Computed values

compound; symmetry; system; theory; remark; result
Na6VWO8; P2, No. 3; -; HSE06; -; maximum local spin moment 0.738 μB
CdMn3Se4; P-3m1, No. 164; at 1.5 GPa; PBE; -; maximum local spin moment 4.051 μB
CsInMn2F10; Pmma, No. 51; -; r2SCAN; -; maximum local spin moment 3.880 μB
CaLa2FeO6; R-3; -0.5% uniaxial strain along [0001]; PBEsol; -; "maximum local spin moment 1.731 μB; strain energy per atom 0.158 meV per atom; applied uniaxial stress (σ > 0 for tension) -0.844 GPa"
Ba2ZrMoO6; Fm-3m; -3.6% uniaxial strain along [111]; r2SCAN; doubtful; maximum local spin moment 0.986 μB
Cd2MnZnSe4; Cm, No. 8; cell parameters taken from Cd2MnZnS4; PBE; -; maximum local spin moment 4.162 μB
sodium barium orthovanadate; P3m1, No. 156; -; r2SCAN; -; maximum local spin moment 0.000 μB
ScBi2FeO6; R3; +1.5% biaxial strain in the (0001) plane; PBEsol+U; not the ground state; maximum local spin moment 4.238 μB